Calculated properties

## rhombohedral BaNi2V2O8 (barium nickel vanadate) in R-3
r2SCAN+U results
calculated band gap: 3.15 eV

## monoclinic TiCoNaO4 in P2_1/m
r2SCAN meta-GGA results
formation energy: -2.32 eV/atom